| formula | symmetry | case | theory | remark | result |
|---|---|---|---|---|---|
| α-quartz SiO2(0001) (9.7 geminal silanols nm⁻²) | - | band of the symmetric Hf-Cl stretch of Cl bonded to Hf (one mode per cell) at the reacting site after the step O-H* + HfCl4 → O-HfCl3* + HCl, 1.4 nm² supercell | r²SCAN+rVV10 | the product may have lower forms | mean length of the stretching bonds 2.358 Å; Cartesian force constant between the bond's two atoms (along the bond) 11.7 eV/Å² |
| In-Ga-Zn oxide (amorphous, 1:3:6 metal atomic ratio) | - | Zn atom (bonded to 4 O; 3.49 Å from the defect) at an O vacancy holding one H (charge +1; as H on metal; the missing O was bonded to 1 Ga and 2 Zn; nearest metals Zn at 1.8 Å, Ga at 1.8 Å, Ga at 2.8 Å, Zn at 2.9 Å and Zn at 3.4 Å) | r2SCAN meta-GGA | not checked against measurements; a learned potential made the glass; without the cell's charged background, about 0.2 eV higher per unit of positive charge; with the core hole its sign may differ | initial-state Zn 1s binding-energy shift (relative to its element's mean in the defect-free film) 0.39 eV; initial-state Zn 1s binding-energy shift (relative to the same atom without the defect) 0.10 eV |
| β-Si3N4(0001) with 6.0 NH2 and 6.0 NH per nm² | - | band of the skeletal bend at Ru bonded to six C and N (mixed with the skeletal bend at C bonded to O and Ru; skeletal bend at CH bonded to two C and Ru; one mode per cell) at the reacting site after the step Ru(chd)(CO)3 → Ru(chd)(CO)2* + CO (chd = 1,3-cyclohexadiene), 1.5 nm² cell | r²SCAN+rVV10 | not checked against measurements; the product may have lower forms; less sure, as it couples to atoms that were held | infrared intensity (per cell, field normal to the surface) 12 km/mol |
| bare anatase TiO2(101) | - | N atom (in C6H14N; bonded to 2 C, and to Ti of the surface) of the adsorbed product of the step SiH3* → SiH2* + H* (earlier: SiH3(NiPr2) dissociates at its bond to NiPr2), coverage 0.86 per nm² | PBEsol ΔSCF on r²SCAN+rVV10 geometries | not checked against measurements; the product may have lower forms | core-level N 1s binding-energy shift (relative to N bonded to 2 C and Si in gaseous SiH3(NiPr2)) -0.97 eV |
| bare Ti(0001) | - | O atom (bonded to 3 Ti of the surface; one of 2 alike) of reacted RuO4 (split into ORu (on Ti) and 3 × O (on Ti)), coverage 0.84 per nm² | r²SCAN ΔSCF on r²SCAN+rVV10 geometries | not checked against measurements; other products may be lower | core-level O 1s binding-energy shift (relative to O bonded to Ru in gaseous RuO4, after adding the adsorbate-free surface's work function) -4.34 eV; initial-state part of the O 1s shift (relative to O bonded to Ru in gaseous RuO4, after adding the adsorbate-free surface's work function) -1.79 eV; final-state (screening) part of the O 1s shift (relative to O bonded to Ru in gaseous RuO4, after adding the adsorbate-free surface's work function) -2.55 eV |
| InSb (F-43m) with Sn on 6.25% of the In sites (9.0×10²⁰ cm⁻³) | - | periodic array of neutral dopants, at the undoped r2SCAN+rVV10 lattice, no spin-orbit coupling | HSE06 on r²SCAN geometries | not checked against measurements | spectral weight kept by the unfolded band (at the Fermi surface) 67 %; share of the band on Sn (at the Fermi surface) 12 %; share of the band on the replaced atom before doping (at the Fermi surface) 3.2 % |
| La-doped HfO2/SiO2 bilayer on the Si(001) substrate | - | O atom (bonded to 2 Si at 1.64 to 1.65 Å with an angle of 144°; 2.0 Å from the defect's centre; 0.1 Å into the Si from the Si/SiO2 interface at the channel's upper face) at a Si dangling bond (backed by two Si and one O) with added F (charge 0; 0.1 Å into the amorphous SiO2 from the Si/SiO2 interface at the channel's upper face) in a stack | HSE06 hybrid DFT | one small model of the interface | intrinsic-atomic-orbital (IAO) charge of O (ground state) -0.89 e |
| amorphous ternary oxide containing gallium and zinc in a mole ratio of 1 to 2 | - | O atom (neighbours Ga at 1.93 Å (which has 4 O), Ga at 1.93 Å (4 O), Zn at 2.08 Å (3 O), Zn at 2.23 Å (4 O); 4.88 Å from the defect) at an O vacancy holding one H (charge 0; as H on metal; the missing O was bonded to 1 Ga and 3 Zn; nearest metals Ga at 1.7 Å, Zn at 2.0 Å, Zn at 2.8 Å, Zn at 3.1 Å and Ga at 3.5 Å) | HSE06 on r²SCAN geometries | a learned potential made the glass; the structure isn't a minimum in HSE06; it may ionize in a larger cell; this form is never the stable one in HSE06 | net s spin on the atom (in its PAW sphere) 0.012 electrons; net p spin on the atom (in its PAW sphere) 0.033 electrons |
| α-gallium nitride | - | Zn-on-Ga substitution neighboring a Zn-on-Ga substitution, charge 0, spin 1, about Cs symmetry, nucleus: Ga with 4 N at 1.93 to 1.95 Å, 1.93 Å from the atom with the most spin | HSE06 hybrid DFT | probably depends on the cell's size | net spin on the atom (in its Voronoi cell) -0.007 electrons; net s spin on the atom (in its PAW sphere) -0.006 electrons; net p spin on the atom (in its PAW sphere) -0.012 electrons; net d spin on the atom (in its PAW sphere) 0.011 electrons |
| niobium diboride (NbB2) | P6/mmm, No. 191 | Ca diffusion by exchange with a vacancy, occupying the Nb lattice site, associated with a missing Nb atom | r2SCAN meta-GGA | this method missed its lab check; the ideal crystal is unstable in this method | activation energy of diffusion at a fixed vacancy concentration 6.13 eV |
| a shorted capacitor of tetragonal (P4mm) PbZr0.5Ti0.5O3 (001) between Au(001) electrodes | - | 16 cation planes thick, ending in (Zr,Ti)O2 below and PbO above, ordered alloy, fcc Au strained to fit the film, abrupt single-domain model, polarized away from the top interface | r²SCAN+rVV10 | not checked against measurements | out-of-plane polarization in the film's middle as a share of the bulk's 83 % |
| TiSi | Pnma | I migration by the interstitial mechanism, at rest I takes a site of Si and pushes that atom out, in the slowest direction, along [010] | r²SCAN+rVV10 + harmonic transition-state theory on rescaled r²SCAN geometries and vibrations | not checked against measurements; the lowest interstitial has a host atom off its site, which may take a high barrier to reach; in the undisturbed crystal it would dissolve less, bind to vacancies much more strongly and perhaps move faster; the small cell strains the interstitial, raising its energy; the small cell strains the saddle, raising its energy; one saddle of the network is mostly a move of host atoms, with an assumed prefactor; most of the impurity would be trapped at vacancies, so a measured diffusivity would be lower | log10 of the diffusivity in m²/s (100 °C) -42.5; log10 of the diffusivity in m²/s (400 °C) -26.6; log10 of the diffusivity in m²/s (800 °C) -19.4; activation energy of diffusion (Arrhenius slope at 400 °C) 2.62 eV; log10 of the diffusion prefactor D0 in m²/s (400 °C) -7.0 |
| protonolysis reaction GeH2(NH2)2(g) + NH3(g) → GeH(NH2)3(g) + H2(g) | - | - | r²SCAN-D4//ωB97X-D3(BJ) | - | reaction enthalpy at 298 K -17.0 kJ/mol |
| the reaction SiH2Cl2* → SiHCl2* + H* on Si-terminated tetragonal WSi2(112) precovered with 12.9 O per nm² | - | 1.24 nm² cell | harmonic transition-state theory on rev-vdW-DF2 | this method missed its lab check on clean surfaces' barriers; the surface itself rearranges; the barrier may be too high, as the path starts above the reactants' lowest state; the layer rearranges into a higher form than its reference, and a lower one may exist; may include a further rebuilding of the surface | log10 of the forward rate constant in s⁻¹ (200 °C) -8.8; log10 of the forward rate constant in s⁻¹ (300 °C) -5.2; log10 of the forward rate constant in s⁻¹ (400 °C) -2.7; log10 of the backward rate constant in s⁻¹ (300 °C, per site at unit coverages) -7.3 |
| the aqueous cleavage of the Zr-N bond of Zr(OH)3-NHZr(OH)3 (a cluster model of the oxidised surface of a nitride of Zr) by HCl | - | 3 further explicit waters, etchant at 1 mol/L, its parts already together, a path on which the metal first binds the new group | PBE0-D3(BJ)/SMD//B3LYP-D4 | this method missed its lab check; the change with temperature is unreliable; the metal has fewer neighbors than in many solids, so may react far more easily than its film; the metal may hold too few waters; ωB97M-V's barriers on metals are below measured ones; forms with a further bridge, which can be much lower, were left out | log10 of the Eyring rate per bond in s⁻¹ (80 °C, 1 mol/L of preassociated etchant) 6.7 |
| bilayer WSi2N4 in the parallel AbBcBbA BcCaCcB configuration | - | at 4 GPa vertical pressure, sites listed from the bottom up, capitals for anions | rev-vdW-DF2 with spin-orbit coupling | not checked against measurements | valence band maximum relative to the vacuum above (at Γ) -4.997 eV; share of the valence band maximum on layer 1 from the bottom 96 %; share of the valence band maximum on layer 2 from the bottom 4 %; conduction band minimum relative to the vacuum above (at K) -3.284 eV; share of the conduction band minimum on layer 1 from the bottom 0.00 %; share of the conduction band minimum on layer 2 from the bottom 100 % |